DFT results

Within r2SCAN meta-GGA, the (010) surface of MnCoGe (space group Pnma) (5.6 Å film) is found to have a work function of 4.62 eV. Substitutional Sb on the Te site (next to 4 Hg) in Hg3ZnSeTe3 (space group R3m) (site fraction 1/12) was studied in revPBE0, where its calculated gap between filled and empty levels equals 0.000 eV.